Calculated properties

Compound, Space group, System, Theory, Result, experiment
beta-O2Pb, P4_2/mnm, +1.5% shear strain between [001] and [110], HSE06, calculated energy gap 0.00 eV, "unstrained O2Pb (β, P42/mnm): optical gap = 1.7 eV"
AlLu4Mg3, P4/mmm, +2.4% biaxial strain in the (001) plane, LDA, electronic density of states near the Fermi level (within about 0.2 eV) 0.917 states/eV per atom, -